Calculated properties

compound; space group; case; theory; work function Φ [eV]
HfCoAl2; Cmcm; (001) surface, film 16.5 angstroms in thickness; HISS; 4.00
La4CuZn; P4/mmm; (110) surface, film 7.9 angstroms in thickness; r2SCAN+SOC; 2.76
WPd2; Immm; (100) surface, film 6.9 angstroms in thickness; HSE06; 4.72
LiCaCoH6; -; (110) thin film, approx. thickness 9 Å, Br instead of the outermost H; PBEsol; 3.34